[HSE06] Ra2SrUO6 [I4/m]: calculated electronic band gap = 4.20 eV
[r²SCAN] TaBO4 [I41/amd]: E_f = -2.93 eV/atom
[r²SCAN] LiY3Zn2Bi4 [P63/mmc]: E_f = -0.71 eV/atom
[r²SCAN] Cs2Cd3Pb [P63/mmc]: cell volume per atom = 35.8 A^3/atom